Computed values

Calculations on the intermediate in the aqueous cleavage of the B-O bond of B(OH)F-OSi(OH)3 (a cluster model of borosilicate glass) by HO2⁻ (keeping its O-O bond) (3 further explicit waters, etchant at 1 mol/L, associative path; at this point: adduct) with B3LYP-D4/C-PCM yield a length of the B–O bond to the leaving group of 1.447 Å.
With B3LYP-D4/C-PCM, we obtain for the first transition state in the aqueous cleavage of the B-O bond of B(OH)2-OSi(OH)3 (a cluster model of borosilicate glass) by HF2⁻ (1 further explicit water, etchant at 1 mol/L, associative path; at this point: B-F forms and H transfer) a length of the B–O bond to the leaving group of 1.395 Å, an imaginary-mode frequency νi (magnitude) of 277 cm⁻¹, a bond-forming B–F distance of 1.935 Å and a ∠(incoming group···central atom–leaving group) of 99 °.
Calculations on the product complex of the gas-phase ligand exchange Ru(acac)2(CO)2 + BH3 → RuH(acac)(CO)2 + BH2OC(CH3)(CHC(CH3)(O)) (singlet; acac: acetylacetonate) with ωB97X-V yield a boron–oxygen distance for the bond that the reaction forms of 1.50 Å and a B-O Mayer bond order (bond formed by the reaction) of 1.71.
Calculations on the second transition state in the aqueous cleavage of the B-O bond of B(OH)2-OSi(OH)3 (a cluster model of borosilicate glass) by OH⁻ (4 further explicit waters, etchant at 1 mol/L, associative path; at this point: B-O breaks) with B3LYP-D4/C-PCM yield a length of the B–O bond to the leaving group of 2.059 Å and an imaginary-mode frequency νi (magnitude) of 241 cm⁻¹.
Calculations on the reactant complex of the gas-phase ligand exchange MoO2(acac)2 + BCl3 → MoO2(acac)Cl + BCl2OC(CH3)(CHC(CH3)(O)) (singlet; acac: acetylacetonate) with ωB97X-V yield a boron–oxygen distance for the bond that the reaction forms of 3.31 Å and a B-O Mayer bond order (bond formed by the reaction) of 0.00.
With ωB97X-D3(BJ), we obtain for the transition state of the gas-phase ligand exchange Ir(acac)3 + BH3 → IrH(acac)2 + BH2OC(CH3)(CHC(CH3)(O)) (singlet path, step 2 of 2; acac: acetylacetonate) a boron–oxygen distance for the bond that the reaction forms of 1.40 Å and a B-O Mayer bond order (bond formed by the reaction) of 1.10.